Computed values

| compound | symmetry | system | functional | remark | result |
|---|---|---|---|---|---|
| Cl6 Pd1 Ra1 | R-3m, #166 | - | PBEsol | - | reciprocal of the direction-averaged inverse hole effective mass 1.492 m_0; G_VRH 10.77 GPa; E_VRH 28.28 GPa; C11 30.92 GPa; C12 16.82 GPa |
| C6H3F3 | C2/c | at 3 GPa | LDA | doubtful | reciprocal of the direction-averaged inverse hole effective mass 3.186 m_0 |
| Na1 Po1 Rb1 | P4/nmm, #129 | - | mBEEF | doubtful | reciprocal of the direction-averaged inverse hole effective mass 1.083 m_0 |
| antiperovskite Sr3GeO | Pnma, #62 | ε_biax = -0.75% in the (001) plane | PBEsol | doubtful: the gap is so narrow that the bands may be inverted | reciprocal of the direction-averaged inverse hole effective mass 0.120 m_0 |
| C3 Mg2 | Pnnm, #58 | - | r2SCAN | doubtful | reciprocal of the direction-averaged inverse hole effective mass 1.247 m_0 |
| YBiO4 | I41/amd | - | MGGAC | doubtful | reciprocal of the direction-averaged inverse hole effective mass 1.304 m_0 |
| Ag1 Bi1 Cu1 K4 Sb1 | Cm, #8 | uniaxial strain ε = +1.5% along [001] | PBEsol | - | reciprocal of the direction-averaged inverse hole effective mass 1.272 m_0; elastic strain energy 0.352 meV per atom; uniaxial stress (tension positive) 0.257 GPa |
| Ca1 Nb1 O6 Ra1 Sc1 | F-43m, #216 | - | LAK | doubtful | reciprocal of the direction-averaged inverse hole effective mass 1.445 m_0 |
| Ga1 In2 S1 Se2 | P3m1, #156 | under 1.5 GPa pressure | GLLB-SC | - | reciprocal of the direction-averaged inverse hole effective mass 0.280 m_0 |
| Al1 Mg2 O8 Sc3 | R-3m, #166 | - | PBEsol | doubtful | reciprocal of the direction-averaged inverse hole effective mass 1.125 m_0 |
| C5H5NO3S | P2_1/c, #14 | under 1.5 GPa pressure | HSE06+D3 | doubtful | reciprocal of the direction-averaged inverse hole effective mass 6.758 m_0 |
| PbCd3S2Se2 | R3m | - | r2SCAN | - | reciprocal of the direction-averaged inverse hole effective mass 0.722 m_0 |
| Cs2 F5 Mn1 | P4/mmm, #123 | - | PBEsol | not the ground state; doubtful: the gap is so narrow that the bands may be inverted | reciprocal of the direction-averaged inverse hole effective mass 1.629 m_0 |
| C4H5ClN2O4 | P2_1/c, #14 | under 4.5 GPa pressure | r²SCAN+D3(BJ) | doubtful | reciprocal of the direction-averaged inverse hole effective mass 5.467 m_0 |
| Bi1 O3 Sc1 | Cc, #9 | uniaxial strain ε = -0.75% along [001] | PBEsol | doubtful | reciprocal of the direction-averaged inverse hole effective mass 1.633 m_0 |
| O6 Pb1 Sn2 Zr1 | P4mm, #99 | under 5 GPa pressure | mTASK | doubtful | reciprocal of the direction-averaged inverse hole effective mass 0.765 m_0 |
| CaTiPb2O6 | F-43m | - | r2SCAN | doubtful | reciprocal of the direction-averaged inverse hole effective mass 1.383 m_0 |
| C32H22CuN8O4S4 | P1 | at 4 GPa | AK13 | doubtful | reciprocal of the direction-averaged inverse hole effective mass 2.639 m_0 |
| Cd2 S2 Te3 Zn3 | Cm, #8 | - | SCAN | - | reciprocal of the direction-averaged inverse hole effective mass 0.385 m_0 |
| Mg1 Pb3 Sn1 Te5 | R-3m, #166 | R3m atomic arrangement with 14% mixed pairs | r2SCAN | - | reciprocal of the direction-averaged inverse hole effective mass 0.209 m_0; energy per atom referenced to the R3m-ordered phase with 29% unlike pairs 4.693 meV per atom |
| F6 Pd1 Sn1 | R-3m, #166 | - | r2SCAN | - | reciprocal of the direction-averaged inverse hole effective mass 1.724 m_0 |
| As1 Ca1 Ga1 O1 | P6_3mc, #186 | - | LDA | - | reciprocal of the direction-averaged inverse hole effective mass 0.194 m_0 |
| I1 N1 Sr2 | R-3m, #166 | - | r2SCAN | doubtful | reciprocal of the direction-averaged inverse hole effective mass 3.187 m_0 |
| Na4CdAs2 | R-3m | -1.2% biaxial strain in the (0001) plane | PBEsol | - | reciprocal of the direction-averaged inverse hole effective mass 0.611 m_0; elastic strain energy 1.278 meV per atom; half-trace of the in-plane stress tensor (compression negative) -0.625 GPa |